Simulation summary

With r2SCAN on r2SCAN+rVV10 geometries, we obtain for a free-standing (-111) film of 6 cation layers cut from monoclinic (P21/c) Hf0.5Zr0.5O2 (Hf and Zr in alternate planes, bare, doped with 1 Mg for Hf and 1 O vacancy per 44 Å² cell, dopants in the outermost cation layer) (remark: not checked against measurements) a solution energy of Mg taking up rock-salt MgO and giving off monoclinic HfO2 of 0.309 eV per Mg and a ΔE_vac(doped) − ΔE_vac(undoped) with ΔE_vac taken as dopant-side face minus far face of -0.25 eV.